DFT results

Pt(CH3)2(CO)2 adsorbed on Si-terminated PtSi(011) (axes b < a < c) precovered with 3.8 CH3 per nm², in-plane cell area 1.58 nm² by rev-vdW-DF2 => nearest surface Si distance from adsorbate Pt 2.40 Å, nearest surface Si distance from adsorbate C 2.01 Å, maximum Pt-C bond length within the adsorbate 2.17 Å, maximum C-O bond length within the adsorbate 1.20 Å